First-principles data

rhombohedral Fe2Ru2V3 (space group R-3m, No. 166) / DFT (PBEsol) (remark: without LO-TO splitting) / highest Γ-point phonon frequency: 268 1/cm
D022 Al3V, Ag(V) defect, 1 in 9 / hybrid DFT (HSE06) / substitution energy: 2.6 eV
orthorhombic SnAg2Se3 (space group Fdd2, No. 43), V(Se) (q = 0) defect (site 1 of 3), 24-atom cell, from the pure elements / hybrid DFT (HSE06) (remark: doubtful: it includes the strain energy of another functional's geometry) / formation energy: 1.8 eV
tetragonal IrRu2Si3(101) surface (space group P4/mmm, No. 123), 11.2 Å film / mBEEF (remark: doubtful: it includes the strain energy of another functional's geometry) / γ_surf: 2.0 J m-2
tetragonal La8As4SbP3 (space group I4/mmm, No. 139) / DFT (r2SCAN) / formation energy referenced to the P4/mmm phases of La2AsSb and La2AsP: 3.336 meV atom⁻¹
Nb3Te4 (space group P63/m), Sc substituting for Nb, 8.33% Sc / r²SCAN+SOC / density of electronic states g(E) within roughly 0.4 eV on either side of the Fermi level: 0.372 states/eV per atom
trigonal ordered Sn0.6Ge0.4Se2 (space group P-3m1, No. 164), Ga(Sn) defect (site 2 of 2), 1 in 9 / hybrid DFT (HSE06) / density of electronic states g(E) within roughly 0.4 eV on either side of the Fermi level: 0.262 states/eV per atom
Cd2HgS2Se (space group Cmc21), (100) surface, 12.6 Å film / vdW-DF3-opt2 (remark: doubtful: it includes the strain energy of another functional's geometry) / γ_surf: 0.5 J m-2
monoclinic PtLa6Se5 (space group C2/m, No. 12), Zr(La) defect (site 1 of 2), 1 in 18 / DFT (PBEsol) / substitution energy: 1.8 eV
orthorhombic Rh3Lu3Li2NaSb3 (space group Imm2, No. 44) / WC (remark: doubtful: it includes the strain energy of another functional's geometry) / formation energy: -0.7 eV per atom
rhombohedral Sn2In3Sr3GeH3 (space group R3, No. 146) / DFT (PBEsol) / conduction-band effective mass: 0.20 m_e
orthorhombic SnIrY(001) surface (space group Pnma, No. 62), 8.0 Å film / SevenNet-l3i5 (machine-learned potential) / γ_surf: 0.9 J m-2
monoclinic Al3GaInAs5 (space group Cm, No. 8), V(As) (q = 0) defect (site 4 of 5), 30-atom cell / r²SCAN+rVV10 (remark: doubtful: the moment doesn't fit the electron count, so bands are partly filled on this k-mesh) / total spin magnetic moment of the cell: 0.778 μB / largest on-site spin moment: 0.091 μB
monoclinic PtSnO4 (space group P2/m, No. 10) / DFT (PBEsol) / unit-cell parameter a: 4.595 Å / cell length b: 3.199 Å / cell parameter along the c axis: 4.670 Å
rhombohedral W3Ta2 (space group R-3m, No. 166), V(W) (q = 0) defect (next to 6 Ta and 2 W), 35-atom cell / DFT (r2SCAN) / average outward displacement of the defect's nearest neighbors: -0.070 Å / maximum atomic displacement in the host lattice: 0.086 Å
monoclinic Al4Ga4AsSb7 (space group Cm, No. 8), Sn(Al) defect (site 4 of 4), 1 in 12 / DFT (PBEsol) (remark: doubtful) / substitution energy: 0.8 eV
triclinic Sn2Pd13(010) surface (space group P-1, No. 2), 11.9 Å film / hybrid DFT (HSE06) / density of electronic states g(E) within roughly 0.2 eV on either side of the Fermi level: 0.605 states/eV per atom
Li4SSe (space group P4/mmm), N substituting for S, 1 in 4 / mBJ / total spin magnetic moment of the cell: 1 μB / largest on-site spin moment: 0.541 μB
orthorhombic CoMo5Ta6 (space group Immm, No. 71) / EAM (force field) / volume: 16 Å³/atom
orthorhombic NaC(010) surface (space group Immm, No. 71), 13.5 Å film / hybrid DFT (HSE06) / average nearest-neighbor distance: 1.907 Å / slab thickness d between the centres of the outermost atoms: 11.74 Å / minimum interatomic distance: 1.250 Å
RhBi2 (space group P21/c), (001) surface, 12.3 Å film / mBEEF / density of electronic states g(E) within roughly 0.2 eV on either side of the Fermi level: 0.496 states/eV per atom
Ti3InN2 (space group P63/mmc) / r²SCAN+D3(BJ) / density of electronic states g(E) within roughly 0.4 eV on either side of the Fermi level: 0.501 states/eV per atom
trigonal Sn3Ag5Pd4 (space group P3m1, No. 156) / hybrid DFT (HSE06) / density of electronic states g(E) within roughly 0.4 eV on either side of the Fermi level: 0.289 states/eV per atom
Cs2CeBr6 (space group P-3m1) / DFT (PBEsol) / volume: 37 Å³/atom